Calculated properties

[DFT-PBEsol] BaAgSn [C2]: calculated bandgap energy = 0.00 eV
[SOGGA] TaTiNb4Si4 [P4/m], +1% isotropic strain within the (001) plane: density of electronic states g(E) within roughly 0.2 eV on either side of the Fermi level = 0.568 states/eV per atom, energy difference ΔE with respect to the unstrained lattice = 3.317 meV per atom, mean in-plane stress σ∥ (positive = tensile) = 3.742 GPa
[r2SCAN+rVV10] Ag2ZnSiTe4 [I-4]: formation energy = -0.19 eV/atom
[DFT-PBEsol] SrMg5Bi4 [P-3m1]: atomic volume = 29.4 A^3/atom